Crystal  Symmetry  Method  Remark  Result
(101̄1)-oriented hexagonal YSi₂ surface  -  DFT (r2SCAN)  on (10−11), N next to Y, H to Si and Y  ΔE‡_diss(NH₃*, r²SCAN) 1.41 eV; ΔE‡_diss from NH₃(g) (r²SCAN) 0.48 eV; transition-state (TS) energy for NH₃ splitting at the r2SCAN level 0.475 eV
(011̄8)-oriented Tm₄S₃ surface  R3̄m, #166  DFT (r2SCAN)  on (01−18), next to Tm  ΔE‡_diss(NH₃*, r²SCAN) 0.71 eV; energy of dissociatively adsorbed NH₃ with adjacent fragments, using the r²SCAN functional -2.85 eV; transition-state (TS) energy for NH₃ splitting at the r2SCAN level -0.279 eV
(010)-oriented Nd₃SbSe₂ surface  Immm, #71  DFT (r2SCAN)  on (010), N next to Nd, H to Nd and Sb  ΔE‡_diss(NH₃*, r²SCAN) 1.70 eV; ΔE‡_diss from NH₃(g) (r²SCAN) 0.82 eV; transition-state (TS) energy for NH₃ splitting at the r2SCAN level 0.815 eV
(100)-oriented ErCoC₂ surface  Amm2, #38  DFT (r2SCAN)  on (100), nearest to Co and Er  ΔE‡_diss(NH₃*, r²SCAN) 0.57 eV; energy of dissociatively adsorbed NH₃ with adjacent fragments, using the r²SCAN functional -1.72 eV; transition-state (TS) energy for NH₃ splitting at the r2SCAN level -0.534 eV
(110)-oriented La₃Ni₆Si₂ surface  Im3̄m, #229  DFT (r2SCAN)  on the LaNiSi side of (110), next to La  ΔE‡_diss(NH₃*, r²SCAN) 0.54 eV; transition-state (TS) energy for NH₃ splitting at the r2SCAN level -0.23 eV
(112)-oriented CaNiIn₄ surface  Cmcm, #63  DFT (r2SCAN)  on (112), N next to Ca and Ni, H to Ni  ΔE‡_diss(NH₃*, r²SCAN) 0.90 eV; ΔE‡_diss from NH₃(g) (r²SCAN) 0.00 eV; transition-state (TS) energy for NH₃ splitting at the r2SCAN level 0 eV
(0001)-oriented Nb₃VSe₆ surface  P6₃22, #182  DFT (r2SCAN)  on (0001), N next to V, H to Se  ΔE‡_diss(NH₃*, r²SCAN) 1.38 eV; energy of dissociatively adsorbed NH₃ with adjacent fragments, using the r²SCAN functional -0.42 eV; transition-state (TS) energy for NH₃ splitting at the r2SCAN level -0.091 eV
(110)-oriented TiCoBi surface  F4̄3m, #216  DFT (r2SCAN)  on (110), N next to Co and Ti, H to Co  ΔE‡_diss(NH₃*, r²SCAN) 0.31 eV; transition-state (TS) energy for NH₃ splitting at the r2SCAN level -0.853 eV